Crystal, Symmetry, System, Method, Calculated band gap [eV]
antifluorite Li2Te, Fm-3m, at 2 GPa, HSE06@PBE, 3.03
cubic calcium zirconium trioxide, -, at 4.5 GPa, GW (G₀W₀@PBE), 5.19
spinel MgRh2O4, Fd-3m, -, AM05, 1.05
HfSn2S6, #12, -, rSCAN, 0.84
BaSrHf2O6, #123, "P4/mmm chemical order, 33% hetero-pairs", HSE06@PBE, 5.45
GeSi7, C2/m, +1.5% biaxial strain in the (010) plane, HSE06@PBE, 1.01
ordered Sc0.75In0.25N, #221, -, DFT-PBE, 0.38
Ag3In4, I4/mmm, -1.5% biaxial strain in the (001) plane, PBE+D3(BJ), 0.00